HSE06 run on 3C-silicon carbide [#216], Fe incorporated on the Si sublattice (Fe_Si), 3C, charge +2, S = 1, approximate Td symmetry (remark: may be spin-contaminated) finished: summed spin population Σρ(C) = -0.97 electrons, summed spin population Σρ(Fe) = 2.83 electrons, summed spin population Σρ(Si) = 0.14 electrons